Formula  Case  Functional  Remark  Result
interstitial O near the orthorhombic Hf₀.₅Zr₀.₅O₂(100)/amorphous Al₂O₃ interface  0.6 Å into the orthorhombic Hf0.5Zr0.5O2 from interface 1, bonded to 1 Hf + 1 O + 1 Zr at charge 0, bonded to 2 Al + 1 Hf + 1 Zr at charge -2  DFT-r2SCAN  one site in one model; the defect moves or rebonds away from this site; its depth differs with its charge; the same calculation in HSE06 missed its lab check  defect effective U parameter centered on charge state -1 -0.63 eV
adsorbed CuCl on θ-CuAl₂(101) with mixed Al/Cu termination  -  detailed balance with unit sticking on RPBE//rev-vdW-DF2  the same calculation in rev-vdW-DF2 missed its lab check on binding energies  desorption rate constant at 200 °C, log10(k/s⁻¹) -13.2; desorption rate constant at 300 °C, log10(k/s⁻¹) -8.1; desorption rate constant at 400 °C, log10(k/s⁻¹) -4.6
H interstitial near the Al₂O₃/Al₀.₂₅Ga₀.₇₅N(0001) interface  4.6 Å into the amorphous Al2O3 from interface 2, the N face, (000-1), of Al0.25Ga0.75N against Al2O3, bonded to 1 O at charge +1, bonded to 2 Al at charge -1  DFT-r2SCAN  one site in one model; shallow levels aren't counted; its depth differs with its charge  stable charge state q at EF = EV (Al₀.₂₅Ga₀.₇₅N) 1 e; q (EF at Al₀.₂₅Ga₀.₇₅N CBM) -1 e
elementary step NH₃* ⟶ NH₂* + H* on a Rh(211) surface precovered with hexafluoroacetylacetonate at 1.7 nm⁻²  1.78 nm² cell, hfac: hexafluoroacetylacetonate  rev-vdW-DF2  this method missed its lab check on clean surfaces' barriers; the layer has a lower arrangement that the search missed; the search may have missed a lower arrangement of the layer; the clean surface's cell may differ in width  change in transition-state energy from the clean surface, with both energies relative to the gas -0.13 eV